Simulation summary

- cubic Rb2AgCeF6 [Fm-3m, no. 225]: r²SCAN+U mass density 4.35 g cm⁻³, E_compound − E_competing phases 158 meV/atom
- hexagonal HfRhGe [P-62m, no. 189]: PBEsol E_f -0.92 eV per atom
- HgSc(CO3)2 [R-3]: r2SCAN E_f -1.80 eV per atom
- orthorhombic CsFeS2 [Immm, no. 71]: PBE largest atomic magnetic moment 2.69 Bohr magnetons, μ_0M_s 0.00 T, E(lowest non-FM order) − E(FM) -390 meV per magnetic atom
- monoclinic NaLiGeO3 [C2/m, no. 12]: r2SCAN net spin moment 0.00 μB per atom
- tetragonal Y2Tc3NiB4 [P-4m2, no. 115], spin polarisation off: r²SCAN+rVV10 E_f -0.40 eV per atom
- orthorhombic TlNiO3 [Pnma, no. 62]: r2SCAN mass density 9.74 g cm⁻³, cohesive energy E_c 3.95 eV per atom, DOS(E_F) 0.12 per eV per atom
- monoclinic Li2FeSiO4 [P2/c, no. 13]: r²SCAN+U largest atomic magnetic moment 3.40 Bohr magnetons, μ_0M_s 0.00 T, E(lowest non-FM order) − E(FM) -37 meV per magnetic atom
- monoclinic K2Ta3Cl9 [C2/m, no. 12], gap: HSE06, wavelength: 589, thickness: 500: an independent-particle absorption spectrum (r²SCAN+rVV10, shifted to HSE06's gap) optical constant n at 589 nm 3.70
- C15 YCo2: r2SCAN largest atomic magnetic moment 1.52 Bohr magnetons, μ_0M_s 0.51 T, abs((N_↑ − N_↓)/(N_↑ + N_↓)) at E_F 72 %, E(lowest non-FM order) − E(FM) 35.6 meV per magnetic atom; vs experimental value: YCo2 (amorphous): saturation moment per atom 1.07 μB (per Co atom, extrapolated to 0 K)
- tetragonal Pb2FeVO6 [P4/mmm, no. 123]: r²SCAN+U mass density 8.43 g cm⁻³, DOS(E_F) 0.02 per eV per atom
- RbMnSb2 [I4/mmm]: r2SCAN net spin moment 0.00 μB per atom
- Au3ScCl6 [R-3c]: HSE06 theoretical E_g 2.95 eV
- triclinic HgMo6S8 [P-1, no. 2]: r2SCAN theoretical E_g 0.00 eV
- ZrVO4 [Cmmm]: r²SCAN+U net spin moment 0.00 μB per atom
- triclinic LaCoO3 [P-1, no. 2]: r²SCAN+U mass density 7.11 g cm⁻³; vs experimental value: LaCoO3 (R-3c): density 7.28 g/cm³ (298 K, theoretical density from lattice constants)